Computed values

Compound  Space group  Method  Average nearest-neighbor distance around Ni (CN = 3) [Å]  Average nearest-neighbor distance around Co (CN = 3) [Å]
NiCo$_{2}$Ba$_{6}$Ge$_{3}$  Cm  DFT (PBEsol)  2.468  2.426
Ni$_{2}$CoBa$_{6}$Ge$_{3}$  Cm  DFT (PBEsol)  2.461  2.422